Computed values

CHCHCCCHCHCCH(ads) → CHCCHCHCC(ads) + C2H2(ads) on Rh(100) | harmonic transition-state theory on RPBE//rev-vdW-DF2 | log10(k_1/s⁻¹), forward step, T = 200 °C: 2.9 | log10(k_1/s⁻¹), forward step, T = 300 °C: 4.7 | log10(k_1/s⁻¹), forward step, T = 400 °C: 6.0 | log10 of the reverse rate constant in s⁻¹ at 300 °C, per site at unit coverages: 1.1
reaction AlH3(N(CH3)3)* → AlH3* + N(CH3)3* on Al-terminated RuAl(100) precovered with 5.6 Cl per nm², surface cell area 1.07 nm² | harmonic transition-state theory on rev-vdW-DF2 (remark: this method missed its lab check on clean surfaces' barriers; the search may have missed a lower arrangement of the layer; no saddle, and the path may rise further; may be too fast, as any rise to the separated fragments isn't counted) | log10(k_1/s⁻¹), forward step, T = 200 °C: 0.7 | log10(k_1/s⁻¹), forward step, T = 300 °C: 3.1 | log10(k_1/s⁻¹), forward step, T = 400 °C: 4.8 | decadic logarithm of the reactive sticking coefficient at 300 °C in the absence of blocking by the layer: 0.0